We ran r2SCAN+rVV10 on Tl2NpPuS4 (P2/m, No. 10) and found that its Tl 6s PDOS per atom integrated over occupied states is 1.9, its occupied Tl 6s band center relative to the valence band maximum is -5.30 eV, its Tl 6p PDOS per atom integrated over occupied states is 0.9, its Np 6d PDOS per atom integrated over occupied states is 1.9, its Np 5f PDOS per atom integrated over occupied states is 4.2 and its occupied Np 5f band center relative to the valence band maximum is -0.76 eV.
When Bi3B5O12 (Pnma) is calculated with r2SCAN+rVV10, the O 2p PDOS per atom integrated over occupied states is 4.9 and the occupied O 2p band center relative to the valence band maximum is -3.44 eV.
When K2AgAsI6 (R3) is calculated with r2SCAN+rVV10, the As 4p PDOS per atom integrated over occupied states is 2.7, the I 5p PDOS per atom integrated over occupied states is 5.4 and the occupied I 5p band center relative to the valence band maximum is -1.40 eV.
We ran DFT-r2SCAN on Hf4Bi2SbP (P-3m1) and found that its Hf 5d PDOS per atom integrated over occupied states is 3.2, its Hf 5d-band center vs. EF (occupied states) is -2.84 eV, its Bi 6s PDOS per atom integrated over occupied states is 1.6, its Bi 6s-band center vs. EF (occupied states) is -11.53 eV, its Bi 6p PDOS per atom integrated over occupied states is 3.6 and its Bi 6p-band center vs. EF (occupied states) is -3.14 eV.
We ran r2SCAN+rVV10 on Ba5Ga2Bi5 (C2/m, No. 12) and found that its Ba 5p PDOS per atom integrated over occupied states is 6.0, its Ba 5p-band center vs. EF (occupied states) is -13.84 eV, its Ga 4s PDOS per atom integrated over occupied states is 1.5, its Ga 4s-band center vs. EF (occupied states) is -5.60 eV, its Ga 4p PDOS per atom integrated over occupied states is 2.2 and its Bi 6s PDOS per atom integrated over occupied states is 1.8.
We ran DFT-r2SCAN on Pd3In2 (P63/mmc, No. 194) and found that its Pd 4d PDOS per atom integrated over occupied states is 9.3, its Pd 4d-band center vs. EF (occupied states) is -3.00 eV, its In 5s PDOS per atom integrated over occupied states is 1.2, its In 5s-band center vs. EF (occupied states) is -5.56 eV, its In 5p PDOS per atom integrated over occupied states is 1.8 and its In 5p-band center vs. EF (occupied states) is -3.43 eV.
When Ta2GeC (P63/mmc) is calculated with DFT-r2SCAN, the Ta 5d PDOS per atom integrated over occupied states is 3.9, the Ta 5d-band center vs. EF (occupied states) is -3.76 eV, the Ge 4s PDOS per atom integrated over occupied states is 1.4, the Ge 4s-band center vs. EF (occupied states) is -9.33 eV, the Ge 4p PDOS per atom integrated over occupied states is 2.9 and the Ge 4p-band center vs. EF (occupied states) is -3.55 eV.
When C18H19NO (P-1, No. 2) is calculated with r2SCAN+rVV10, the N 2p PDOS per atom integrated over occupied states is 3.2 and the occupied N 2p band center relative to the valence band maximum is -4.47 eV.
We ran DFT-r2SCAN on BaSr2F7 (C2/m, No. 12) and found that its Ba 5p PDOS per atom integrated over occupied states is 5.9, its occupied Ba 5p band center relative to the valence band maximum is -8.36 eV, its F 2p PDOS per atom integrated over occupied states is 5.7 and its occupied F 2p band center relative to the valence band maximum is -1.13 eV.
When Ce2PoO2 (I4/mmm) is calculated with DFT-r2SCAN, the Ce 5d PDOS per atom integrated over occupied states is 1.3, the occupied Ce 5d band center relative to the valence band maximum is -4.72 eV, the Ce 4f PDOS per atom integrated over occupied states is 1.2, the occupied Ce 4f band center relative to the valence band maximum is -0.64 eV, the Po 6p PDOS per atom integrated over occupied states is 4.6 and the occupied Po 6p band center relative to the valence band maximum is -2.76 eV.
We ran DFT-r2SCAN on Cu2Zn4Al (Cmmm) and found that its Cu 3d PDOS per atom integrated over occupied states is 9.8, its Cu 3d-band center vs. EF (occupied states) is -3.80 eV, its Zn 3d PDOS per atom integrated over occupied states is 10, its Zn 3d-band center vs. EF (occupied states) is -8.16 eV, its Al 3p PDOS per atom integrated over occupied states is 2.9 and its Al 3p-band center vs. EF (occupied states) is -4.32 eV.
When La5Si3O (P63/mcm, No. 193) is calculated with DFT-r2SCAN, the O 2p PDOS per atom integrated over occupied states is 4.8 and the O 2p-band center vs. EF (occupied states) is -4.78 eV.